| compound | case | method | remark | segregation energy from the film's middle (negative if favorable) [eV per N] |
|---|---|---|---|---|
| a free-standing (-111) film of 6 cation layers cut from monoclinic (P21/c) ZrO2 | bare, doped with 1 N for O and 1 F for O per 44 Å² cell, dopants in the outermost cation layer | PBEsol on r2SCAN+rVV10 geometries | the same calculation in r2SCAN+rVV10 missed its lab check | -0.674 |